r²SCAN run on magnetoplumbite-type Ga12SrO19 finished: minimum Ga–O interatomic distance = 1.83 Å, minimum Sr–O interatomic distance = 2.80 Å
r²SCAN run on trigonal Ag2BaS2 in P-3m1 finished: minimum Ag–S interatomic distance = 2.66 Å, minimum Ba–S interatomic distance = 3.14 Å
r²SCAN run on hexagonal La5Si3O13 in P63/m finished: minimum Si–O interatomic distance = 1.62 Å, minimum La–O interatomic distance = 2.33 Å
r²SCAN run on orthorhombic Sc2SbS in Pnma finished: minimum Sc–S interatomic distance = 2.53 Å, minimum Sc–Sb interatomic distance = 2.95 Å